First-principles data

* SrBe2N2(101) surface (I4/mcm, no. 140), 8.9 Å film: SG4 ionization energy 3.65 eV
* GaAl4P2As3 (Imm2), (100) surface, 4.0 Å film: DFT-r2SCAN ionization energy 5.89 eV
* Hf3ZrS2Se6 (Pm), sheet, 2 layers: r2SCAN+D3(BJ) ionization energy 6.02 eV
* Cs2SiH2F4 (C2/m), (010) surface, 8.8 Å film: DFT-r2SCAN ionization energy 5.89 eV
* CdAs2(001) surface (P41212, no. 92), 20.6 Å film: DFT-r2SCAN ionization energy 4.73 eV
* KTcO3(001) surface (P21/m, no. 11), 13.0 Å film: BEEF-vdW ionization energy 3.93 eV
* CdSiPAs (Cc), (010) surface, 4.1 Å film: DFT-r2SCAN ionization energy 5.72 eV
* Cd3Hg2Te5(100) surface (Imm2, no. 44), 9.2 Å film: vdW-DF3-opt2 ionization energy 5.27 eV
* TiPtSe4 (C2/m), sheet, 2 layers: HSE06+D3 ionization energy 5.76 eV
* GaAlSeS (P3m1, no. 156), two-dimensional crystal, 4 layers: PBEsol+D3 (remark: doubtful) ionization energy 4.15 eV
* Cd3Se2Te(010) surface (Imm2, no. 44), 19.8 Å film: EV93 ionization energy 5.07 eV
* Cs5HF4(110) surface (I4/m, no. 87), 6.7 Å film: DFT-HSE06 ionization energy 3.80 eV
* MgZn2O3(10-10) surface (P-3m1, no. 164), 7.8 Å film: DFT-r2SCAN ionization energy 6.26 eV
* KBiSe2(11-20) surface (R3m, no. 160), 8.4 Å film: DFT-r2SCAN ionization energy 4.67 eV
* YAgS2(11-20) surface (P3m1, no. 156), 10.0 Å film: DFT-HSE06 ionization energy 5.64 eV
* InAl2NP2 (Imm2), (100) surface, 7.5 Å film: r2SCAN+D4 ionization energy 5.80 eV
* Ba2Zn2SiSn(11-20) surface (P-6m2, no. 187), 9.0 Å film: r2SCAN+SOC ionization energy 3.19 eV
* In4AlAs5 (I-4), (100) surface, 9.5 Å film: DFT-PBEsol ionization energy 4.69 eV
* NbSn3S8, two-dimensional crystal: HSE12 (remark: doubtful: the k-points may have missed a band edge, or a crossing of bands) ionization energy 5.83 eV
* HgZn4S3Te2(010) surface (Cm, no. 8), 8.1 Å film: DFT-HSE06 ionization energy 6.14 eV
* Mg3SSe2 (Cc), (010) surface, 18.6 Å film: DFT-r2SCAN ionization energy 6.41 eV
* In2Te3, Al_{In} center (site 1 of 2) in a sheet, 1 in 14: HSE12 ionization energy 5.28 eV
* half-Heusler ZrNiGe(110) surface, 4.1 Å film: HSEsol+SOC ionization energy 4.09 eV
* Pb2HgO2Cl2 (C2/m), (010) surface, 3.9 Å film: DFT-HSE06 ionization energy 6.71 eV
* CdHg3ZnSe5(100) surface (Imm2, no. 44), 8.5 Å film: DFT-HSE06 ionization energy 5.93 eV
* Hf3ZrSe6Te2 (Cm, no. 8), two-dimensional crystal, 1 layer: rVV10 ionization energy 5.09 eV
* BeZn2Se2Te (P3m1), (11-20) surface, 9.9 Å film: SCAN+rVV10 ionization energy 5.81 eV
* Na3Sr3Sb2Bi(10-10) surface (P-62m, no. 189), 21.3 Å film: DFT-HSE06 ionization energy 3.03 eV
* CsRhSe2(11-20) surface (P-3m1, no. 164), 7.7 Å film: DFT-HSE06 ionization energy 3.60 eV
* NaMoF6(001) surface (Fm-3m, no. 225), 12.6 Å film: DFT-HSE06 ionization energy 7.30 eV
* BiIn3S6(010) surface (P21/m, no. 11), 5.8 Å film: DFT (LDA) ionization energy 5.62 eV
* trirutile-type NiSb2O6(100) surface, 9.3 Å film: DFT-PBEsol ionization energy 6.74 eV